When TiTaNb4N6 in P3m1 (+4.5% shear strain between [0001] and [1-100]) is calculated with GGA-PBE, the mean NN distance is 2.174 Å, the minimum distance from N to its nearest neighbors is 2.109 Å and the maximum first-shell bond length around nitrogen is 2.313 Å.
When monoclinic CoGe in C2/m (-2.4% biaxial strain in the (001) plane, other dimensions held) is calculated with GGA-PBEsol, the mean NN distance is 2.326 Å, the minimum distance from Ge to its nearest neighbors is 2.306 Å and the maximum first-shell bond length around germanium is 2.440 Å.
We ran GGA-PBEsol on a sheet of AsI3 (+1% biaxial strain in its plane) and found that its mean NN distance is 2.849 Å, its separation of the outermost nuclei along the surface normal is 3.305 Å, its minimum distance from As to its nearest neighbors is 2.849 Å and its maximum first-shell bond length around arsenic is 2.849 Å.
When orthorhombic Co5CuRuTa in Pmm2, #25 (with the lattice vectors of TiTaRuCo5) is calculated with GGA-PBEsol, the mean NN distance is 2.497 Å and the avg. NN distance at the Cu site (12 neighbors) is 2.516 Å.
When a two-dimensional (2D) nanosheet of ReSTe is calculated with GGA-PBE, the mean NN distance is 2.516 Å, the separation of the outermost nuclei along the surface normal is 3.523 Å, the cell parameter a is 3.262 Å and the avg. NN distance at the Re site (6 neighbors) is 2.589 Å.
When monoclinic copper diphosphide (CuP2) in P21/c, #14 (+2.4% [010] uniaxial strain, lateral dimensions fixed) is calculated with GGA-PBEsol, the mean NN distance is 2.222 Å, the minimum distance from Cu to its nearest neighbors is 2.253 Å and the maximum first-shell bond length around copper is 2.447 Å.
When a two-dimensional (2D) nanosheet of GeS4Sb2 (in-plane uniaxial ε = -2.4%, ⊥ shortest lattice translation) is calculated with rev-vdW-DF2, the mean NN distance is 2.631 Å, the separation of the outermost nuclei along the surface normal is 10.15 Å, the minimum distance from S to its nearest neighbors is 2.471 Å, the maximum first-shell bond length around sulfur is 2.887 Å and the transverse in-plane strain ε_trans is 0.827 %.
When Li2AgAs in Cmcm (on the lattice of Li2AgSb) is calculated with GGA-PBE, the mean NN distance is 2.696 Å and the avg. NN distance at the As site (10 neighbors) is 2.943 Å.
When a two-dimensional (2D) nanosheet of Cl5ISn3 is calculated with GGA-PBEsol, the mean NN distance is 2.869 Å, the separation of the outermost nuclei along the surface normal is 3.434 Å, the cell parameter a is 7.338 Å and the avg. NN distance at the Sn site (6 neighbors) is 2.899 Å.
When InGaO3 in R-3c (on the lattice of InAlO3) is calculated with GGA-PBE, the mean NN distance is 1.965 Å and the avg. NN distance at the Ga site (6 neighbors) is 1.946 Å.
When trigonal Cu2GaO4Sc in P-3m1, #164 (with the lattice vectors of ScCu2InO4) is calculated with GGA-PBE, the mean NN distance is 1.949 Å and the avg. NN distance at the Ga site (6 neighbors) is 2.138 Å.
We ran rev-vdW-DF2 on Bi2AuAlSe5 in P3m1 (on the lattice of Y2AuAlSe5) and found that its mean NN distance is 2.767 Å and its avg. NN distance at the Bi site (6 neighbors) is 2.973 Å.
We ran GGA-PBE on Ba2YZn4O8 in Cmmm (on the lattice of Ba2YCu4O8) and found that its mean NN distance is 2.099 Å and its avg. NN distance at the Zn site (4 neighbors) is 1.971 Å.
We ran GGA-PBE on SrGa2Zn2 in Imm2 (remark: doubtful) and found that its mean NN distance is 2.740 Å.
When orthorhombic BN2Sc in Pmmn, #59 (with the lattice vectors of InBN2) is calculated with GGA-PBE, the mean NN distance is 1.632 Å and the avg. NN distance at the Sc site (3 neighbors) is 2.016 Å.
When orthorhombic CoFe3Ni8 in Pmmm, #47 ((100) biaxial strain, ε_∥ = -2.25%, ε_⊥ = 0) is calculated with GGA-PBEsol, the mean NN distance is 2.408 Å, the minimum distance from Fe to its nearest neighbors is 2.399 Å and the maximum first-shell bond length around iron is 2.442 Å.